crystal & symmetry & system & functional & result \\
\hline
beta-silicon nitride & P63/m & Ga substitutional on Si, defect charge of -1 & r²SCAN & on-site IFC of Ga (softest axis) 21.9 eV/Å²; middle eigenvalue of the on-site force-constant matrix of Ga 24.2 eV/Å²; maximum principal value of the onsite force-constant tensor Φii of the gallium atom 27.6 eV/Å² \\
zincblende boron phosphide & - & Ga substitutional on B, charge state q = 0 & r²SCAN & diagonal element of the isotropic on-site force-constant matrix of Ga 20.1 eV/Å² \\
wurtzite indium nitride & - & Ga substitutional on In, charge state q = 0 & r²SCAN & on-site IFC of Ga (softest axis) 14.2 eV/Å²; middle eigenvalue of the on-site force-constant matrix of Ga 14.6 eV/Å²; maximum principal value of the onsite force-constant tensor Φii of the gallium atom 14.6 eV/Å² \\
bixbyite In2O3 & Ia-3 & Ga on In's site, S6-symmetric In site, neutral & HSE06 & on-site IFC of Ga (softest axis) 9.0 eV/Å²; middle eigenvalue of the on-site force-constant matrix of Ga 13.4 eV/Å²; maximum principal value of the onsite force-constant tensor Φii of the gallium atom 13.4 eV/Å² \\